First-principles data

Compound	System	Functional	Remark	Morse-corrected vibrational frequency [cm-1]
α-cristobalite SiO₂(101) with a single-silanol density of 4.9 nm⁻²	band of the O-H stretch of weakly hydrogen-bonded OH bonded to Si (one mode per cell) at the reacting site before the step O-SiH3* + H2O → O-SiH2(OH)* + H2 (earlier: SiH3(NiPr2) binds at O-H and loses NiPr2 as HNiPr2), supercell cross-section 1.6 nm²	r2SCAN+rVV10	such values missed their lab check in r2SCAN+rVV10; rough for a hydrogen-bonded group	3569